DFT results

1. orthorhombic BaCaMgSbAs [Cmc2_1, No. 36]: r²SCAN+rVV10 bulk modulus K 42 GPa
2. tetragonal K4TlCl5 [I4/m, No. 87]: r²SCAN+rVV10 bulk modulus K 22 GPa